HSE06 on r²SCAN geometries predicts that an H atom (neighbours Zn at 1.71 Å (which has 4 O), In at 1.93 Å (6 O); nearest O at 2.53 and 2.61 Å) at interstitial H (charge -1; as H on metal; nearest metals Zn at 1.7 Å, In at 1.9 Å, Zn at 2.4 Å, In at 3.1 Å and Ga at 3.5 Å) in am-InGaZnO₄ (remark: such values missed their lab check, which had only other elements; a learned potential made the glass; usually not the lowest form at this charge) has a C_Q(²H) of 0.074 MHz and a quadrupolar asymmetry of 0.08.